Calculated properties

Within HSEsol, the (010) surface plane of Ti4Ni2P3 (Amm2) (film thickness 5.4 Å) is found to have a WF of 3.6 eV. The (100) surface plane of SrHfPt (P4/nmm) (film thickness 4.7 Å) was studied in r2SCAN+SOC, where its WF equals 2.4 eV. A (110) film of ScHf3Pt2 (about 8 Å thick (on the ordered crystal's own axes), with Y for the outermost Sc) was studied in rev-vdW-DF2, where its WF equals 3.3 eV. The (11-20) surface of TiCuAl (P-6m2) (10.5 Å film) was studied in r²SCAN, where its WF equals 4.4 eV. The (001) surface of TaIrSi (Pnma) (3.6 Å film) was studied in r2SCAN+D3(BJ), where its WF equals 4.2 eV. The (110) surface plane of RhCu5 (P4/mmm) (film thickness 7.3 Å) was studied in vdW-DF3-opt1, where its WF equals 5.0 eV. Within PBEsol, the (110) surface plane of LaPd2GeSb (P4/nmm) (film thickness 6.7 Å) is found to have a WF of 4.1 eV. Within HISS, the (100) surface plane of YCuBC (P4/nmm) (film thickness 5.3 Å) (remark: doubtful) is found to have a WF of 3.7 eV.